Computed values

RPBE ΔSCF on r2SCAN+rVV10 geometries run on bare NiSi(010), in the setting Pnma, whose b is the shortest axis, surface Ni atom (bonded to 4 Si, and to C of the adsorbate; level with the adsorbate-free surface's top heavy atom) beside reacted CF3COOH (split into OH (on Si) and C2F3O (on Ni and Si)), coverage 0.89 per nm² (remark: its lab check passed, but had no case like this; the thin slab distorts; the surface is metastable, as it has a lower form; its calibration, in a metal, may not carry over; other products may be lower) finished: Fermi-referenced Ni 2p3/2 XPS binding energy calibrated to a single measured peak = 853.00 eV
PBEsol ΔSCF on r2SCAN+rVV10 geometries run on bare (110) face of NiAl, surface Ni atom (bonded to 6 Al and 3 Ni, and to O of the adsorbate; 0.2 Å below the adsorbate-free surface's top heavy atom) beside intact adsorbed SO2, at a coverage of 1.08/nm² (remark: its lab check passed, but had no case like this) finished: Fermi-referenced Ni 2p3/2 XPS binding energy calibrated to a single measured peak = 852.29 eV, nickel 2p3/2 core-electron binding energy shift (ΔCEBE) from the same level in the substrate = -0.58 eV